First-principles data

crystal	case	method	remark	result
a-InGaZnO4 at a low density of 4.75 g/cm³	O atom (bonded to 2 In, 1 Ga and 1 Zn; 2.67 Å from the defect) at an O vacancy holding one H (charge +1; as H on metal; the missing O was bonded to 2 Ga and 1 Zn; nearest metals Zn at 2.0 Å, Ga at 2.5 Å, Ga at 3.3 Å, In at 3.6 Å and In at 3.7 Å)	r²SCAN	not checked against measurements; a learned potential made the glass; includes a lasting rearrangement of the glass; without the cell's charged background, about 0.2 eV higher per unit of positive charge; with the core hole its sign may differ	initial-state O 1s binding-energy shift (relative to its element's mean in the defect-free film) 0.79 eV; initial-state O 1s binding-energy shift (relative to the same atom without the defect) -0.15 eV
a 6-atom Ru cluster on monolayer WSe2	lowest flat-lying form	r²SCAN+rVV10	-	shortest Ru-Ru distance within the cluster 2.28 Å; shortest distance to a surface Se atom 2.39 Å; net Bader charge on the cluster 0.42 e; net Hirshfeld spin moment on the cluster 2.0 μB; adhesion energy against the free cluster frozen in this shape (positive if bound) 3.61 eV
•Si≡(Ge,O,Si) dangling bond near the interface of the HfO2/SiO2/Si0.75Ge0.25(001) stack with the Si0.75Ge0.25 strained to Si	0.6 Å into the Si0.75Ge0.25 from interface 1, the upper (001) face of Si0.75Ge0.25 against SiO2, total charge 0, reaction: Si-H + H2O → Si-OH + H2	r²SCAN	one path at one site in one model; not checked against measurements	forward barrier 3.35 eV
a-In-Ga-O (cation ratio In:Ga = 1:5)	O atom (bonded to 3 Ga; 3.26 Å from the defect) at an O vacancy holding one H (charge +1; as H on metal; the missing O was bonded to 3 Ga; nearest metals Ga at 1.8 Å, Ga at 1.8 Å, Ga at 2.2 Å, Ga at 3.5 Å and Ga at 3.9 Å)	r²SCAN	such values missed their lab check; a learned potential made the glass	quadrupole coupling C_Q of ¹⁷O -4.56 MHz; field-gradient asymmetry η 0.29